First-principles data

HSE06@PBE predicts that MgZnIn4O8 (space group No. 216) has a theoretical bandgap of 3.1 eV.

PBE+D3(BJ) predicts that Sb2S3 (space group C2/m) has a hole conductivity effective mass (directional harmonic mean) of 0.409 m_e.